DFT results

* SiHF adsorbed on Si-terminated C54-TiSi2(111): rev-vdW-DF2 q_ads (Bader) -0.16 e, change in work function due to adsorption of one adsorbate per 1.36 nm² 0.17 eV, harmonic ν_max of the adsorbate 2105 cm^-1
* OH-terminated α-cristobalite SiO2(101) bearing 4.9 single Si–OH groups per square nanometer, Hf atom (in C6H19HfInN3O2; bonded to O and 3 N) of the adsorbed product of the step In-O-H* + Hf(NMe2)4 → In-O-Hf(NMe2)3* + HNMe2 (earlier: InMe3 binds at O-H and loses Me as CH4, then H2O replaces the grafted group's Me with OH, releasing CH4 (twice)), coverage 0.61 per nm²: PBEsol ΔSCF on r²SCAN+rVV10 geometries (remark: its lab check passed, but had no case like this; its calibration, in a metal, may not carry over; the product may have lower forms; less sure for a transition metal in a compound) hafnium 4f7/2 ionisation energy referred to the adsorbate-free surface's vacuum level after calibration against a single measured line 21.15 eV